First-principles data

Within r2SCAN, an O atom (neighbours Ga at 1.89 Å (which has 5 O), In at 2.13 Å (5 O), In at 2.14 Å (6 O)) in indium gallium oxide (amorphous, 1 In per 1 Ga) (pristine, quenched model 4) (remark: not checked against measurements; a learned potential made the glass) is found to have an initial-state O 1s binding-energy shift (relative to its element's mean in the defect-free film) of -0.70 eV. An O atom (bonded to 3 In; 3.45 Å from the defect) at an O vacancy holding two H (charge +2; as one H on metal and a hydroxyl; the missing O was bonded to 4 In; nearest metals In at 2.1 Å, In at 2.5 Å, In at 2.8 Å, In at 2.9 Å and In at 3.5 Å) in amorphous form of In₂O₃ was studied in r2SCAN (remark: not checked against measurements; a learned potential made the glass; without the cell's charged background, about 0.2 eV higher per unit of positive charge; with the core hole its sign may differ), where its initial-state O 1s binding-energy shift (relative to its element's mean in the defect-free film) equals -0.04 eV and its initial-state O 1s binding-energy shift (relative to the same atom without the defect) equals -0.04 eV. An O atom (bonded to 1 In and 2 Ga; 3.66 Å from the defect) at interstitial H (charge -1; as a hydroxyl; nearest metals Ga at 2.4 Å, Zn at 2.6 Å, Zn at 2.6 Å, In at 2.8 Å and Ga at 2.9 Å) in amorphous 2:2:1 indium-gallium-zinc oxide was studied in r2SCAN (remark: not checked against measurements; a learned potential made the glass; it may ionize in a larger cell; metals trap two of the electrons, and in HSE06 such forms are almost never as stable as charge +1; without the cell's charged background, about 0.2 eV higher per unit of positive charge; with the core hole its sign may differ), where its initial-state O 1s binding-energy shift (relative to its element's mean in the defect-free film) equals 0.41 eV and its initial-state O 1s binding-energy shift (relative to the same atom without the defect) equals 0.17 eV. Within r2SCAN, an O atom (neighbours Zn at 2.10 Å (which has 4 O), In at 2.11 Å (4 O), In at 2.28 Å (5 O), In at 2.42 Å (5 O); 2.45 Å from the defect) at an O vacancy (charge 0; the missing O was bonded to 3 In; nearest metals In at 1.7 Å, In at 1.8 Å, In at 2.1 Å, Zn at 3.1 Å and In at 3.2 Å) in amorphous form of InGaZnO₄ (remark: not checked against measurements; a learned potential made the glass; with the core hole its sign may differ) is found to have an initial-state O 1s binding-energy shift (relative to its element's mean in the defect-free film) of -0.33 eV and an initial-state O 1s binding-energy shift (relative to the same atom without the defect) of 0.61 eV. Within r2SCAN, an O atom (bonded to 2 Ga and 1 Zn; 3.88 Å from the defect) at an O vacancy holding two H (charge 0; as two H on metals; the missing O was bonded to 2 In and 2 Zn; nearest metals Zn at 1.8 Å, In at 2.2 Å, In at 2.4 Å, Zn at 3.0 Å and Ga at 3.4 Å) in amorphous 1:1:2 indium-gallium-zinc oxide (remark: not checked against measurements; a learned potential made the glass; with the core hole its sign may differ) is found to have an initial-state O 1s binding-energy shift (relative to its element's mean in the defect-free film) of -0.19 eV and an initial-state O 1s binding-energy shift (relative to the same atom without the defect) of 0.05 eV. An O atom (bonded to 2 In and 1 Ga; 2.80 Å from the defect) at interstitial H (charge -1; as H on metal; nearest metals In at 1.8 Å, In at 1.9 Å, Ga at 3.1 Å, In at 3.2 Å and In at 3.4 Å) in indium gallium oxide (amorphous, 3 In per 1 Ga) was studied in r2SCAN (remark: not checked against measurements; a learned potential made the glass; usually not the lowest form at this charge; includes a lasting rearrangement of the glass; without the cell's charged background, about 0.2 eV higher per unit of positive charge; with the core hole its sign may differ), where its initial-state O 1s binding-energy shift (relative to its element's mean in the defect-free film) equals -0.38 eV and its initial-state O 1s binding-energy shift (relative to the same atom without the defect) equals -0.02 eV. An O atom (bonded to 2 In and 2 Zn; 3.12 Å from the defect) at an O vacancy holding one H (charge +1; as H on metal; the missing O was bonded to 1 Ga and 2 Zn; nearest metals Ga at 1.8 Å, Zn at 2.0 Å, Zn at 2.3 Å, Zn at 2.9 Å and Zn at 3.2 Å) in amorphous 5:1:3 indium-gallium-zinc oxide was studied in r2SCAN (remark: not checked against measurements; a learned potential made the glass; without the cell's charged background, about 0.2 eV higher per unit of positive charge; with the core hole its sign may differ), where its initial-state O 1s binding-energy shift (relative to its element's mean in the defect-free film) equals 0.40 eV and its initial-state O 1s binding-energy shift (relative to the same atom without the defect) equals 0.06 eV. An O atom (bonded to 1 Ga and 3 Zn; 3.38 Å from the defect) at an O vacancy (charge +2; the missing O was bonded to 1 Ga and 2 Zn; nearest metals Zn at 2.3 Å, Zn at 2.6 Å, Zn at 2.7 Å, Zn at 2.7 Å and Ga at 3.1 Å) in gallium zinc oxide (amorphous, 1 Ga per 5 Zn) was studied in r2SCAN (remark: not checked against measurements; a learned potential made the glass; includes a lasting rearrangement of the glass; without the cell's charged background, about 0.2 eV higher per unit of positive charge; with the core hole its sign may differ), where its initial-state O 1s binding-energy shift (relative to its element's mean in the defect-free film) equals 0.73 eV and its initial-state O 1s binding-energy shift (relative to the same atom without the defect) equals 0.18 eV. An O atom (bonded to 2 In and 1 Ga; 3.93 Å from the defect) at an O vacancy holding one H (charge -1; as H on metal; the missing O was bonded to 1 In and 2 Ga; nearest metals Ga at 1.5 Å, Ga at 1.7 Å, In at 2.7 Å, Zn at 3.1 Å and In at 3.5 Å) in amorphous 1:3:2 indium-gallium-zinc oxide was studied in r2SCAN (remark: not checked against measurements; a learned potential made the glass; metals trap two of the electrons, and in HSE06 such forms are almost never as stable as charge +1; without the cell's charged background, about 0.2 eV higher per unit of positive charge; with the core hole its sign may differ), where its initial-state O 1s binding-energy shift (relative to its element's mean in the defect-free film) equals -0.25 eV and its initial-state O 1s binding-energy shift (relative to the same atom without the defect) equals -0.11 eV. Within r2SCAN, an O atom (bonded to 2 In and 2 Zn; 3.14 Å from the defect) at an O vacancy holding one H (charge +1; as H on metal; the missing O was bonded to 1 In, 1 Ga and 2 Zn; nearest metals Zn at 2.0 Å, Zn at 2.0 Å, In at 2.5 Å, Ga at 2.9 Å and Ga at 3.2 Å) in amorphous 3:1:2 indium-gallium-zinc oxide (remark: not checked against measurements; a learned potential made the glass; without the cell's charged background, about 0.2 eV higher per unit of positive charge; with the core hole its sign may differ) is found to have an initial-state O 1s binding-energy shift (relative to its element's mean in the defect-free film) of 0.15 eV and an initial-state O 1s binding-energy shift (relative to the same atom without the defect) of 0.07 eV. Within r2SCAN, an O atom (neighbours Ga at 1.98 Å (which has 4 O), Zn at 2.05 Å (4 O), In at 2.16 Å (5 O), In at 2.18 Å (5 O); 2.38 Å from the defect) at an O vacancy holding one H (charge +1; as H on metal; the missing O was bonded to 1 In, 1 Ga and 2 Zn; nearest metals Ga at 1.8 Å, Zn at 2.0 Å, In at 2.1 Å, Zn at 2.7 Å and Zn at 3.0 Å) in amorphous In-Ga-Zn oxide (In:Ga:Zn = 5:1:6) (remark: not checked against measurements; a learned potential made the glass; without the cell's charged background, about 0.2 eV higher per unit of positive charge; with the core hole its sign may differ) is found to have an initial-state O 1s binding-energy shift (relative to its element's mean in the defect-free film) of 0.79 eV and an initial-state O 1s binding-energy shift (relative to the same atom without the defect) of 0.71 eV. Within r2SCAN, an O atom (bonded to 1 In, 1 Ga and 1 Zn; 2.08 Å from the defect) at an O vacancy (charge +2; the missing O was bonded to 1 In, 1 Ga and 1 Zn; nearest metals Ga at 2.3 Å, Zn at 2.4 Å, In at 2.5 Å, Ga at 2.7 Å and Zn at 3.2 Å) in amorphous 1:3:6 indium-gallium-zinc oxide (remark: not checked against measurements; a learned potential made the glass; without the cell's charged background, about 0.2 eV higher per unit of positive charge; with the core hole its sign may differ) is found to have an initial-state O 1s binding-energy shift (relative to its element's mean in the defect-free film) of 0.15 eV and an initial-state O 1s binding-energy shift (relative to the same atom without the defect) of 0.66 eV. Within r2SCAN, an O atom (bonded to 3 Ga; 2.75 Å from the defect) at an O vacancy (charge 0; the missing O was bonded to 4 Ga; nearest metals Ga at 1.5 Å, Ga at 1.8 Å, Ga at 2.3 Å, Ga at 2.3 Å and Ga at 3.4 Å) in amorphous form of Ga₂O₃ (remark: not checked against measurements; a learned potential made the glass; with the core hole its sign may differ) is found to have an initial-state O 1s binding-energy shift (relative to its element's mean in the defect-free film) of 0.04 eV and an initial-state O 1s binding-energy shift (relative to the same atom without the defect) of 0.11 eV. Within r2SCAN, an O atom (bonded to 4 In; 2.90 Å from the defect) at interstitial H (charge -1; as H on metal; nearest metals Zn at 1.7 Å, In at 1.9 Å, Zn at 2.5 Å, Zn at 3.2 Å and In at 3.3 Å) in amorphous In-Zn oxide (In:Zn = 1:1) (remark: not checked against measurements; a learned potential made the glass; usually not the lowest form at this charge; without the cell's charged background, about 0.2 eV higher per unit of positive charge; with the core hole its sign may differ) is found to have an initial-state O 1s binding-energy shift (relative to its element's mean in the defect-free film) of -0.20 eV and an initial-state O 1s binding-energy shift (relative to the same atom without the defect) of -0.15 eV. An O atom (bonded to 3 In and 1 Zn; 3.39 Å from the defect) at an O vacancy holding one H (charge +1; as H on metal; the missing O was bonded to 2 In and 2 Ga; nearest metals Ga at 2.1 Å, In at 2.2 Å, In at 2.2 Å, Ga at 2.4 Å and In at 3.5 Å) in amorphous 3:2:1 indium-gallium-zinc oxide was studied in r2SCAN (remark: not checked against measurements; a learned potential made the glass; without the cell's charged background, about 0.2 eV higher per unit of positive charge; with the core hole its sign may differ), where its initial-state O 1s binding-energy shift (relative to its element's mean in the defect-free film) equals -0.13 eV and its initial-state O 1s binding-energy shift (relative to the same atom without the defect) equals 0.03 eV. An O atom (bonded to 1 In and 3 Zn; 3.67 Å from the defect) at an O vacancy holding two H (charge +2; as one H on metal and a hydroxyl; the missing O was bonded to 1 In and 3 Zn; nearest metals Zn at 1.9 Å, Zn at 2.2 Å, In at 2.3 Å, Zn at 2.8 Å and Zn at 3.1 Å) in indium zinc oxide (amorphous, 1 In per 5 Zn) was studied in r2SCAN (remark: not checked against measurements; a learned potential made the glass; without the cell's charged background, about 0.2 eV higher per unit of positive charge; with the core hole its sign may differ), where its initial-state O 1s binding-energy shift (relative to its element's mean in the defect-free film) equals 0.63 eV and its initial-state O 1s binding-energy shift (relative to the same atom without the defect) equals 0.39 eV.